Simulation summary

Compound; Symmetry; Case; Theory; Remark; Surface energy per unit area [J/m2]
SnKH; Ama2; (100)-oriented surface, slab thickness = 14.0 Å; sX-LDA; doubtful: it includes the strain energy of another functional's geometry; 0.48